Computed values

With PBE, we obtain for a (111) slab of CoSi2 (ca. 12 Å thick, outermost silicon exchanged for vanadium) an average nearest-neighbour interatomic distance of 2.316 Å, a separation of the outermost nuclei along the surface normal of 10.78 Å and a minimum distance d_min from a substitution site to any atom in the rest of the slab of 2.325 Å.